Crystal, Symmetry, System, Theory, Remark, Result
unmodified tungsten (110), -, "ordered monolayer of the carboxylic acid C7HF5O2 (R-COOH → RCOO* + ½ H2, R = pentafluorophenyl), 3.54 molecules/nm², 2 per cell", BEEF-vdW on rev-vdW-DF2 geometries, "not checked against measurements; a carboxylate has bent over, and binds through its carbon too", "average reaction energy per adsorbate (uncoated surface and gas as reference, negative = favourable) -2.21 eV"
migration of Cu along a Σ3 [1-10](112) symmetric tilt grain boundary in fcc-Ir, -, -, RPBE, the same calculation in r2SCAN missed its lab check, "[1-10] diffusion activation energy, migration plus any defect formation 2.88 eV; [11-1] diffusion activation energy, migration plus any defect formation 2.93 eV"
clean MgO(100) slab, -, "ligand transfer O* + COCl2 → O-COCl* + Cl*, which hands Cl to a top Mg atom (originally bonded to 5 O), 1.41 nm² supercell", r2SCAN+rVV10, -, ΔZPE_ads (before reaction) 0.01 eV; ZPE correction to the reaction energy (separated reactants → product) 0.05 eV
diamond-cubic Ge, -, "substitutional Cd atom, ground-state configuration in each charge state", DD-r2SCAN, -, "lowest principal elastic dipole moment at charge -1 and EF = Ev (positive sign: defect expands the lattice) 0.1 eV; middle eigenvalue of the elastic dipole tensor, charge state -1, EF at the valence band maximum (positive for lattice expansion) 7.6 eV; highest elastic dipole principal value for the defect with charge -1, Fermi level at the top of the valence band (expansion positive) 7.6 eV"
bare Mo(110), -, "C atom (bonded to H, O and 2 C; one of 4 alike) of intact adsorbed Hf(OiPr)4, coverage 0.65 per nm²", PBEsol ΔSCF on r2SCAN+rVV10 geometries, not checked against measurements, "core-level C 1s binding-energy shift (relative to C bonded to H, O and 2 C in gaseous Hf(OiPr)4, after adding the adsorbate-free surface's work function) -0.74 eV"
vacant O site near the amorphous Al2O3/monolayer MoS2 interface, -, "3-coordinated site (all Al) in amorphous Al2O3, 5.2 Å away from interface 1", HISS, one site in one model; shallow levels aren't counted; a lower structure may be missing, stable charge state q for all Fermi levels in the gap of the MoS2 monolayer 2 e
monoclinic HfO2, P2_1/c, "defect pair of Sc replacing Hf and Sc replacing Hf, charge -1, spin 1/2, about C1 symmetry, nucleus: O with 2 Sc at 2.14 to 2.17 Å and 1 Hf at 2.21 Å, with the most spin", r2SCAN on HSE06 geometries, this charge is never the stable one; in a test radical the isotropic part was over 25% off the all-electron value, isotropic ¹⁷O hyperfine constant A_iso -86.3 MHz; ¹⁷O anisotropic hfi parameter (A∥ − a)/2 -112 MHz
oxygen interstitial near the heterointerface of an amorphous ZrO2 film on amorphous Al2O3, -, "distance to interface 1 = 5.5 Å, in a-Al2O3, local coordination 2 Al + 1 O at q = 0, 4 Al at q = -2", HSE, one site in one model; shallow levels aren't counted; includes a wider rearrangement of the stack, most stable defect charge state with the Fermi energy at the amorphous ZrO2 valence-band edge 0.00 e; thermodynamically stable charge state for EF at the a-ZrO2 CBM -2 e
bare amorphous InGaZnO4, -, "reaction TiCl4 → TiCl3* + Cl* (dissociative adsorption), 1.16 nm² cell", r2SCAN+rVV10, this method missed its lab check on barriers; a lower path may exist; one patch of a glass that a learned potential made, E(TS) − E(adsorbed reactants) 0.39 eV; energy of the activated complex with the isolated reactants taken as zero -2.83 eV; activation energy of the backward reaction 0.37 eV
"O_i defect in amorphous In-Ga-Zn oxide, cation ratio In:Ga:Zn = 1:4:1", -, averaged over sites, DD-PBE0 + transition-state theory with r2SCAN prefactors, a learned potential made the glass; not checked against measurements; it may sooner change its charge at most sites; a lower hop is often missed, "log10 k_hop, O-O bond passing to a different O pair via the lowest barrier, k in s⁻¹, q = 0, 100 °C -7.1; log10 k_hop, O-O bond passing to a different O pair via the lowest barrier, k in s⁻¹, q = 0, 250 °C -1.3; log10 k_hop, O-O bond passing to a different O pair via the lowest barrier, k in s⁻¹, q = 0, 400 °C 1.9"
H2SO4-assisted hydrolysis of the Si–O bond in the SiO2 cluster model SiF3-OSiH3 in aqueous solution, -, "3 extra explicit H2O, [preassociated etchant] = 1 M, associative mechanism", PBE0-D3(BJ)/SMD//B3LYP-D4, this method missed its lab check, ΔG(separated reactants → product complex) at 25 °C 31.7 kJ mol⁻¹
alpha-Al2O3, R-3c, "Ir on Al's site, charge +2, spin 1, about C1 symmetry, nucleus: Al with 6 O at 1.79 to 2.12 Å, 2.89 Å from the atom with the most spin", PBEsol on HSE06 geometries, the isotropic part lacks core polarization, ²⁷Al Fermi contact coupling A_iso 6.66 MHz; ²⁷Al anisotropic hyperfine constant b (A∥ = a + 2b) 1.09 MHz
reaction Ni(Cp)* → Ni(cyclo[CCHCHCHCH])* + H* on Ni(111), -, -, harmonic transition-state theory on rev-vdW-DF2, "this method missed its lab check on barriers; an adsorbate's ring lies on the surface, and has nearly left its metal; the barrier may be too low, as DFT didn't follow the whole path", "log10(k_rev/s⁻¹) at 300 °C, per site at unit coverages 8.3"
adsorbate-free TiC(100), -, "ordered monolayer of the carboxylic acid C5H10O2 (R-COOH → RCOO* + ½ H2, R = butyl), 4.29 molecules/nm², 2 per cell", BEEF-vdW on rev-vdW-DF2 geometries, this kind of calculation missed its lab check; such changes were mostly too negative, work function change upon coating -0.23 eV
gas-phase reaction Hf(SiH3)4 → Hf(SiH3)3 + SiH3, -, -, a collision-limit estimate on CCSD(T)//PBE0-D3(BJ), not checked against measurements, "upper-bound log10 k(p→∞) at 400 °C, with k in s⁻¹ -1.2"
gaseous SiCl(NMe2)3, -, name: chlorotris(dimethylamino)silane, binary-encounter-Bethe (BEB) theory on G0W0 levels//ωB97X-D3(BJ), not checked against measurements, "rate coefficient for ionization by electron impact (Maxwell–Boltzmann distribution, k_BT_e = 2 eV) 9.6e-16 m³/s; rate coefficient for ionization by electron impact (Maxwell–Boltzmann distribution, k_BT_e = 3 eV) 7e-15 m³/s; rate coefficient for ionization by electron impact (Maxwell–Boltzmann distribution, k_BT_e = 5 eV) 4.4e-14 m³/s; rate coefficient for ionization by electron impact (Maxwell–Boltzmann distribution, k_BT_e = 10 eV) 2.2e-13 m³/s"